[ωB97M-V//ωB97X-D3(BJ)] gas-phase dissociative electron attachment e⁻ + 4-MeOC6H4NH2 → C7H7O⁻ (SMILES COc1cc[c]cc1) + NH2, parent molecule: 4-methoxyaniline (remark: not checked against measurements): 0 K thermochemical threshold energy = 3.35 eV
[DFT-r2SCAN] Mo (Im3̄m), Ti diffusion by exchange with a vacancy, substitutional on the Mo site, paired with V_Mo (remark: not checked against measurements): migration barrier in all three dimensions = 1.43 eV, peak energy of the highest impurity–vacancy exchange step, measured from the most strongly bound impurity–vacancy pair = 1.23 eV, binding energy of the solute–vacancy pair (positive values mean binding) = -0.06 eV